Computed values

With HSE06+D3(BJ), we obtain for GaN4Sc2Y in R3m, No. 160 (lattice fixed to that of YSc2InN4) a computed minimum vertical band gap of 2.651 eV.
With HSEsol, we obtain for Mo2S3Se in P3m1, No. 156 (-3% [1-100] uniaxial strain) (remark: doubtful: it includes the strain energy of another functional's geometry) an E(ε) − E(0) of 5.882 meV per atom.
Calculations on TiS2 in P-3m1 (+1.5% biaxial strain in the (0001) plane) with PBE+D3(BJ) yield a lowest zone-centre optic mode frequency (negative when imaginary) of 150.3 cm⁻¹.
Calculations on BaCuGaP2 in I-4m2 (-0.5% uniaxial strain along [100]) with DFT (PBEsol) (remark: doubtful) yield a density of states within about 0.2 eV of the Fermi energy of 0.111 states/eV per atom and a σ (uniaxial, tension positive) of -0.755 GPa.